Calculated properties

With BLYP, we obtain for the (100) surface of LaTe2 [Pma2] (20.3 Å film) (remark: doubtful: it includes the strain energy of another functional's geometry) a surface formation energy of 0.3 J m-2.

Calculations on AlNiCoFe [P4mm, #99] with EAM (force field) yield an incompressibility of 130 GPa.